ωB97M-V//ωB97X-D3(BJ) run on gaseous NiPr2, name: diisopropylaminyl radical (remark: not checked against measurements) finished: adiabatic IE with rearrangement upon ionization = 4.59 eV
ωB97M-V//ωB97X-D3(BJ) run on gaseous P(OH)(OiPr), name: hydroxo(isopropoxo)phosphorus (remark: not checked against measurements) finished: first adiabatic ionization energy = 6.37 eV
r2SCAN-D4//ωB97X-D3(BJ) run on gaseous SbCl2(OtBu), name: (tert-butoxo)dichloroantimony (remark: not checked against measurements; the ion is at best metastable) finished: first adiabatic ionization energy = 9.06 eV
ωB97M-V//ωB97X-D3(BJ) run on gaseous MnCp(C2H4)(CO)2, name: dicarbonyl(cyclopentadienyl)(ethylene)manganese (remark: not checked against measurements; the double hybrid and the other functionals disagree) finished: first adiabatic ionization energy = 6.71 eV, EA (adiabatic, anion made up of loosely associated fragments) = 0.23 eV
ωB97M-V//ωB97X-D3(BJ) run on gaseous Mo(vtms)(CO)5, name: pentacarbonyl(vinyltrimethylsilane)molybdenum (remark: not checked against measurements; far from the other functionals) finished: first adiabatic ionization energy = 7.29 eV
B2GP-PLYP-D3(BJ)//ωB97X-D3(BJ) run on gaseous Cr(CO)4(CNMe), name: tetracarbonyl(methyl isocyanide)chromium (remark: not checked against measurements; the double hybrid and the other functionals disagree; a ground state's spin is unsure; spin-contaminated; this method's vertical and adiabatic electronic energies are in an impossible order, so at least one is poor) finished: first adiabatic ionization energy = 8.43 eV
ωB97M-V//ωB97X-D3(BJ) run on gaseous Sb(iPr)2, name: diisopropylantimony (remark: not checked against measurements) finished: first adiabatic ionization energy = 7.06 eV
ωB97M-V//ωB97X-D3(BJ) run on gaseous Cu(hfac)2, name: bis(hexafluoroacetylacetonato)copper (remark: not checked against measurements; a ground state's spin is unsure) finished: first adiabatic ionization energy = 9.52 eV